crystal & system & functional & remark & enthalpy at 298 K relative to the separated reactants [kJ/mol] \\
\hline
the reactant complex of the gas-phase protolysis Al(CH3CH(CH3)O)(CH3)2 + CH3SH → Al(CH3S)(CH3)2 + CH3CH(CH3)OH & singlet & PW6B95-D3(BJ)//ωB97X-D3(BJ) & not checked against measurements & -57.8 \\
the reactant complex of the gas-phase insertion NbCl5 + SiHCl → Nb(SiHCl2)Cl4 & singlet & PW6B95-D3(BJ)//ωB97X-D3(BJ) & not checked against measurements & -112.1 \\
RC for the gas-phase protolysis Mo(N(CH$_3$)$_2$)4 + HCOOH → Mo(N(CH$_3$)$_2$)3(HCOO) + HN(CH$_3$)$_2$ & singlet & r2SCAN-D4//ωB97X-D3(BJ) & not checked against measurements & -44.6 \\
complex formed between IrCl(CO)$_3$ and CH$_3$ prior to the gas-phase abstraction yielding Ir(CO)$_3$ and CH$_3$Cl & doublet & PW6B95-D3(BJ)//ωB97X-D3(BJ) & not checked against measurements; strong spin-orbit coupling is left out & -75.9 \\
Co(CO)$_2$(NO)···HBr precursor complex on the gas-phase oxidative-addition pathway to CoHBr(CO)$_2$(NO) & singlet & PBE0-D3(BJ)//ωB97X-D3(BJ) & not checked against measurements; spin-contaminated & -38.7 \\
gas-phase In(C$_2$H$_5$)F$_2$ + Zn(C$_2$H$_5$)$_2$ ligand-exchange product complex before dissociation into In(C$_2$H$_5$)$_2$F and Zn(C$_2$H$_5$)F & singlet & r2SCAN-D4//ωB97X-D3(BJ) & not checked against measurements & -201.9 \\
intermediate of the gas-phase protolysis Ru(CH2CHCH2)2(cod) + HI → Ru(CH2CHCH2)(cod)I + CH3CHCH2 & singlet, whose only reacting bonds are the old Ru-C and the new H-C; cod: 1,5-cyclooctadiene & r2SCAN-D4//ωB97X-D3(BJ) & not checked against measurements & 25.2 \\
reactant complex (RC) for the ligand-exchange reaction CoCl$_2$ + SiH$_2$I$_2$ → CoClI + SiH$_2$ClI in the gas phase & quartet & PBE0-D3(BJ)//ωB97X-D3(BJ) & not checked against measurements & -55.3 \\
reactant complex of the gas-phase protolysis NbH3Cp2 + HCl → NbH2Cp2Cl + H2 & singlet & r2SCAN-D4//ωB97X-D3(BJ) & not checked against measurements & -32.7 \\
the reactant complex of the gas-phase protolysis Ta(OH)Cl4 + H2O → Ta(OH)2Cl3 + HCl & singlet & ωB97M-V//ωB97X-D3(BJ) & not checked against measurements & -78.8 \\
product-complex minimum on the gas-phase potential energy surface for the protolysis Pt(CH$_3$O)$_2$F$_4$ + CH$_3$OH → Pt(CH$_3$O)$_3$F$_3$ + HF & triplet & ωB97M-V//ωB97X-D3(BJ) & not checked against measurements; strong spin-orbit coupling is left out & -64.4 \\
reactant complex of the gas-phase protolysis Sc(MeCp)3 + HCOOH → Sc(HCOO)(MeCp)2 + MeCpH & singlet; MeCpH: 1-methylcyclopentadiene & PBE0-D3(BJ)//ωB97X-D3(BJ) & not checked against measurements & -63.3 \\
the reactant complex of the gas-phase ligand exchange MoHCp(CO)3 + Al(CH3)3 → Mo(CH3)Cp(CO)3 + AlH(CH3)2 & singlet & r2SCAN-D4//ωB97X-D3(BJ) & not checked against measurements & -34.4 \\
the product complex of the gas-phase reaction MoO2(acac)2 + Si(NH2)3 → MoO(acac)2 + Si(O)(NH2)3 & doublet; second reactant: a molecular model of a K centre, which is a threefold Si with an unpaired electron; surface modeled: silicon nitride; acac: acetylacetonate & ωB97M-V//ωB97X-D3(BJ) (ωB97X-V for some structures) & not checked against measurements & -380.4 \\
RC for the gas-phase protolysis Al(N(CH$_3$)$_2$)3 + N$_2$H$_4$ → Al(N(CH$_3$)$_2$)2(NH$_2$NH) + HN(CH$_3$)$_2$ & singlet & PW6B95-D3(BJ)//ωB97X-D3(BJ) & not checked against measurements & -90.9 \\
reactant complex of the gas-phase abstraction Rh(EtCp)(CO)2 + F → Rh(cyclo[C(CHCH3)CHCHCHCH])(CO)2 + HF & doublet & PW6B95-D3(BJ)//ωB97X-D3(BJ) & not checked against measurements & -194.0 \\
product complex of the gas-phase silylation Ni(CH2CHCH2)Cp + SiHCl3 → Ni(SiCl3)Cp + CH3CHCH2 & singlet & PW6B95-D3(BJ)//ωB97X-D3(BJ) & not checked against measurements & -94.9 \\
an intermediate of the gas-phase protolysis Ru(dmpd)2 + HI → Ru(dmpd)I + Hdmpd & singlet, whose only reacting bonds are the old Ru-C and the new H-C; Hdmpd: 2,4-dimethyl-1,3-pentadiene, dmpd: 2,4-dimethylpentadienyl & PW6B95-D3(BJ)//ωB97X-D3(BJ) & not checked against measurements & -7.4 \\
the reactant complex of the gas-phase abstraction Ni(tmeda)Cl2 + Cl → Ni(CH3N(CH2)CH2CH2N(CH3)CH3)Cl2 + HCl & doublet; tmeda: tetramethylethylenediamine & ωB97M-V//ωB97X-D3(BJ) & not checked against measurements; spin-contaminated & -76.7 \\
encounter complex in the gas-phase protolytic reaction of TaBr$_5$ with H$_2$O$_2$ yielding Ta(OOH)Br$_4$ and HBr & singlet & ωB97M-V//ωB97X-D3(BJ) & not checked against measurements & -68.4 \\
gas-phase WH(O)Cl$_3$ + AlH$_3$ ligand-exchange product complex before dissociation into WH$_2$(O)Cl$_2$ and AlH$_2$Cl & singlet & PW6B95-D3(BJ)//ωB97X-D3(BJ) (ωB97X-V for some structures) & not checked against measurements & -179.7 \\
product complex (PC) for the abstraction Ti(CH$_3$)Cl$_3$(g) + CH$_3$(g) → Ti(CH$_3$)Cl$_2$(g) + CH$_3$Cl(g) & doublet & r2SCAN-D4//ωB97X-D3(BJ) & not checked against measurements & 50.7 \\
product complex (PC) for the abstraction Al(CH$_3$)$_2$Cl(g) + NH$_2$(g) → Al(CH$_2$)(CH$_3$)Cl(g) + NH$_3$(g) & doublet & ωB97M-V//ωB97X-D3(BJ) & not checked against measurements & -143.1 \\
reactant complex of the gas-phase reaction Ru(C2H5)Cp(CO)2 + Si(OH)3(Si(OH)3) → Ru(Si(OH)3)Cp(CO)2 + Si(OH)3(CH2CH3) & singlet; second reactant: a molecular model of an oxygen vacancy, which is an Si-Si bond; surface modeled: silica & PBE0-D3(BJ)//ωB97X-D3(BJ) & not checked against measurements & -26.3 \\
intermediate in the gas-phase formation of B(CH$_2$CH$_3$)$_2$(CH$_3$) and Zn(C$_2$H$_5$)(CH$_3$) from B(CH$_2$CH$_3$)(CH$_3$)$_2$ and Zn(C$_2$H$_5$)$_2$ via ligand exchange & singlet, with both the old and the new bonds & r2SCAN-D4//ωB97X-D3(BJ) & not checked against measurements & -4.6 \\
reactant complex (RC) for the ligand-exchange reaction Hf(CH$_3$)Cl$_3$ + Al(CH$_3$)$_3$ → Hf(CH$_3$)$_2$Cl$_2$ + Al(CH$_3$)$_2$Cl in the gas phase & singlet & PBE0-D3(BJ)//ωB97X-D3(BJ) & not checked against measurements & -81.6 \\
reactant complex of the gas-phase oxidative addition NbCp(CO)3 + HI → NbHCpI(CO)3 & singlet & PBE0-D3(BJ)//ωB97X-D3(BJ) & not checked against measurements & -83.7 \\
product-complex minimum on the gas-phase potential energy surface for the protolysis NbHF$_4$ + H$_2$ → NbH$_2$F$_3$ + HF & singlet & r2SCAN-D4//ωB97X-D3(BJ) & not checked against measurements & 146.3 \\
an intermediate of the gas-phase ligand exchange InH(CH3)2 + BH3 → InH2(CH3) + BH2CH3 & singlet, with both the old and the new bonds & r2SCAN-D4//ωB97X-D3(BJ) & not checked against measurements & -129.0 \\
product complex (PC) for the ligand exchange VCl4(g) + BH3(g) → VHCl3(g) + BH2Cl(g) & doublet & PBE0-D3(BJ)//ωB97X-D3(BJ) & not checked against measurements & -78.1 \\
reactant complex of the gas-phase abstraction Ir(EtCp)(CO)2 + O → Ir(cyclo[C(CHCH3)CHCHCHCH])(CO)2 + OH & triplet & PW6B95-D3(BJ)//ωB97X-D3(BJ) & not checked against measurements & -58.2 \\
reactant complex of the gas-phase protolysis NiCp2 + CH3C(O)OH → Ni(CH3C(O)O)Cp + CpH & triplet & PW6B95-D3(BJ)//ωB97X-D3(BJ) & not checked against measurements & -17.4 \\